* WS2, doped with 10^18.4 cm⁻³ Nb, grown at 900 °C with anion share 0: r2SCAN (remark: an upper limit) log10 of the compensating charge per cm³ 12